Q: What does PBE+D3 give for a two-dimensional structure of In2TeSe [Cm, monoclinic] (1-layer-thick film) (remark: doubtful)?
A: The EA is 4.12 eV.

Task: estimate the PBEsol result for the (100) surface plane of t-HfO2 (7.1 Å thin film).
Answer: EA 2.11 eV
When HfO2 (phase not stated) is measured, the electron affinity is 2.7 eV.

Task: estimate the PBE result for the (11-20) surface plane of R8 Ge (d_slab = 12.5 Å, hydrogen termination).
Answer: EA 4.10 eV

Task: estimate the HSE03 result for the (100) surface plane of TiSnO4 [I-4m2, tetragonal] (5.8 Å thin film).
Answer: EA 3.87 eV

Q: What does PBE give for the (11-20) surface plane of Sn2CSi [P3m1, trigonal] (3.9 Å thin film)?
A: The EA is 4.13 eV.

Task: estimate the LDA result for the (11-20) surface plane of InAlN2 [R3m, rhombohedral] (8.3 Å thin film).
Answer: EA 4.47 eV

Q: What does r2SCAN give for the (0001) surface plane of α-quartz-type BeF2 (7.0 Å thin film)?
A: The EA is 2.14 eV.

Task: estimate the PBEsol result for the (001) surface plane of orthorhombic LaRhO3 (10.9 Å thin film).
Answer: EA 4.23 eV